DFT results

When OH over fluorinated c-Y2O3(111) (bixbyite, 9.3 F per nm²) (adsorbed as the whole molecule, 0.52 per square nanometre) is calculated with r²SCAN+rVV10 (remark: a self-trapped state could be lower; the gap nearly closes, so it's sensitive to the cell and method; one of several forms of this termination; a bond of the surface opens), the shortest adsorbate–surface O–Y distance is 2.36 Å, the shortest H-bond distance r(H···F), adsorbate O-H donor is 1.84 Å and the maximum change in O–H bond length upon adsorption is 0.000 Å.